Computed values

ordered LaNiGa1.5Al0.5 [Amm2] (biaxial ε∥ = +1.5%, (010) plane) was studied in r2SCAN+rVV10, where its mean atomic volume equals 20.2 Å³ per atom. Nb3HfSi4 [Pm] (uniaxial strain ∥ [100]: -1.2%) was studied in LDA, where its N(E) within ~0.2 eV of EF equals 0.538 states/eV per atom. Within r2SCAN+rVV10, C15 CaPd2 [Fd-3m] (on the lattice of EuPd2) is found to have a calculated E_gap of 0.00 eV. Sn6Mn7Ho4 [Im-3m] was studied in PBE, where its unit-cell parameter a equals 8.837 Å. Within RPBE, Nb2CSi [R-3m] (under 10 GPa) is found to have a N(E) within ~0.2 eV of EF of 0.655 states/eV per atom and a mean Fermi velocity ⟨vF⟩ of 4.739 10⁵ m/s. Within PBEsol, NiCoFeMn [Pmm2] is found to have a formation energy from the elements of 0.00 eV per atom. GeCS4 [I-4] was studied in r2SCAN, where its mean atomic volume equals 19.8 Å³ per atom. Within PBE, vacancy-ordered double perovskite Cs2PtCl6 [Fm-3m] is found to have a Hill-averaged shear modulus GH of 8.80 GPa, a polycrystalline Young's modulus (Hill) of 22.48 GPa, an elastic modulus C11 of 26.40 GPa, an elastic modulus C12 of 12.06 GPa and an elastic modulus C44 of 10.09 GPa. MnFe3Co2Ni2 [Fmmm] was studied in r2SCAN (remark: doubtful: it includes the strain energy of another functional's geometry), where its formation energy from the elements equals -0.14 eV per atom. TaCu2N2Br [P-6m2] was studied in LDA, where its mean atomic volume equals 12.5 Å³ per atom. Bi2PbTe4 [I-4m2] (under 6 GPa) was studied in PBEsol, where its volume strain εV equals -11.01 %. Within LDA, HgSrPBr [Pmm2] (uniaxial strain ∥ [010]: +2%) is found to have a calculated lowest direct bandgap of 0.689 eV. Cr3La2Li2O10 [Immm] was studied in PBE+U, where its unit-cell parameter a equals 3.855 Å, its lattice parameter b equals 3.894 Å and its unit-cell edge length c equals 25.41 Å. Within PBE, ordered In0.5Ga0.5P0.5Sb0.5 [P3m1] is found to have a mean atomic volume of 28.1 Å³ per atom. Within RPBE, AlSb (biaxial ε∥ = +2.4%, (111) plane) is found to have a harmonic average of the effective mass of holes over crystal directions of 0.175 m_0. When unstrained AlSb (zincblende, F-43m) is measured, the hole mass is 0.4 m_e (300 K). InBi3N4 [Pm-3m] was studied in LAK, where its bulk modulus equals 127 GPa.